Task: estimate the PBEsol result for ordered La3MnIn0.5Ga0.5S7 (space group P3, #143) (remark: not the ground state).
Answer: compression modulus 56 GPa

Q: What does r2SCAN+D3(BJ) give for a (100) slab of GaAlBAs3 (space group Imm2, #44) (5.6 Å thick layer)?
A: The E_surf is 1.02 J/m².

Task: estimate the r²SCAN result for Cl substituting for O in KCdCO3F (space group P-6c2) (1 in 18).
Answer: lattice parameter a 5.237 Å, c-axis length 8.883 Å, mean dopant–nearest-neighbour distance 1.916 Å and atomic volume change ΔΩ/Ω0 4.505 %

Task: estimate the HSE06 result for the (110) surface of Tl4ZrTe4 (space group C2/m) (16.2 Å film).
Answer: mean nearest-neighbor separation 2.985 Å, slab thickness between the outermost nuclei 15.28 Å and minimum interatomic distance 2.775 Å

Task: estimate the PBEsol result for ordered Ba0.5Sr0.5Au2 (space group P6/mmm, #191).
Answer: formation energy -0.68 eV atom⁻¹

Q: What does vdW-DF-cx give for a neutral O vacancy (site 3 of 3) in Li5NbO5 (space group C2/c) (44-atom cell, from the pure elements) (remark: doubtful: it includes the strain energy of another functional's geometry)?
A: The formation energy is 6.53 eV.

Q: What does PBEsol give for the point defect Be_Cr (12-fold site) in Cr23C6 (space group Fm-3m, #225) (substitution level 1/23)?
A: The ΔE_sub is -0.89 eV.

Task: estimate the SevenNet-l3i5 (machine-learned potential) result for the point defect Sr_Ba (site 2 of 4) in Ba7Al13 (space group P-3m1, #164) (substitution level 1/14).
Answer: ΔE_sub -0.03 eV

Q: What does PET-OMat-S (machine-learned potential) give for Rh3Cu4 (space group I4/mmm, #139)?
A: The mean atomic volume is 12.9 Å3/atom.

Q: What does MACE-MPA-0 (machine-learned potential) give for ScAsTe (space group Pnma, #62)?
A: The formation energy is -0.96 eV atom⁻¹.

Q: What does r2SCAN+SOC give for a neutral Cu vacancy (site 2 of 2) in Pt2Cu3 (space group C2/m) (30-atom cell)?
A: The near-Fermi-level density of states (DOS, window half-width ≈ 0.4 eV) is 0.601 states/eV per atom.

Task: estimate the PBEsol result for a (100) slab of Mn2FeCo (space group I-4m2, #119) (5.2 Å thick layer) (remark: doubtful).
Answer: WF 4.69 eV

Q: What does PET-OMat-S (machine-learned potential) give for FeNi5 (space group P4/mmm, #123) (remark: without LO-TO splitting)?
A: The highest Γ-point phonon frequency is 287 1/cm.

Task: estimate the PBEsol result for the (010) surface of Fe11Si (space group Cmmm) (17.7 Å film).
Answer: near-Fermi-level density of states (DOS, window half-width ≈ 0.2 eV) 1.004 states/eV per atom, spin polarization near EF 8.34 % and largest single-site spin moment (m_max) 2.441 Bohr magnetons

Task: estimate the LDA result for the point defect Se_O (site 1 of 2) in Ca2ZrPbO6 (space group R3, #146) (substitution level 1/24) (remark: doubtful: it includes the strain energy of another functional's geometry).
Answer: ΔE_sub 5.05 eV

Q: What does PBEsol give for CrRh2Te4 (space group C2/m, #12)?
A: The near-Fermi-level density of states (DOS, window half-width ≈ 0.2 eV) is 0.665 states/eV per atom, the spin polarization near EF is 1.02 % and the largest single-site spin moment (m_max) is 2.870 Bohr magnetons.

Q: What does PBEsol give for the point defect Mn_Ir in CuAu-type NbIr (substitution level 1/16)?
A: The ΔE_sub is 1.51 eV.

Task: estimate the r²SCAN result for Ti2S3 (space group P-31c, #163).
Answer: near-Fermi-level density of states (DOS, window half-width ≈ 0.4 eV) 0.551 states/eV per atom

Q: What does PBEsol give for Li substituting for Pd in L12 PdCu3 (space group Pm-3m) (1 in 8) (remark: doubtful)?
A: The ΔE_sub is 0.22 eV.

Task: estimate the PBEsol result for YTi3Pd12 (space group P4/mmm, #123).
Answer: near-Fermi-level density of states (DOS, window half-width ≈ 0.4 eV) 0.255 states/eV per atom

Task: estimate the optB86b-vdW result for the point defect Ga_Si in CuInSiO4 (space group Imma, #74) (substitution level 1/6).
Answer: computed ε(lowest unoccupied) − ε(highest occupied) 0.000 eV

Task: estimate the HSE06 result for SrMg2CrN4 (space group Pmn21, #31).
Answer: lattice parameter a 7.203 Å, cell parameter along the b axis 5.595 Å and c-axis length 5.377 Å

Q: What does LDA give for the point defect Ga_Si in W2Si (space group Fddd, #70) (substitution level 1/12)?
A: The near-Fermi-level density of states (DOS, window half-width ≈ 0.4 eV) is 0.516 states/eV per atom.

Task: estimate the HSE06 result for the neutral point defect Vac_P (5-fold site) in YCu3P2 (space group P-1, #2) (24-atom supercell).
Answer: near-Fermi-level density of states (DOS, window half-width ≈ 0.4 eV) 0.186 states/eV per atom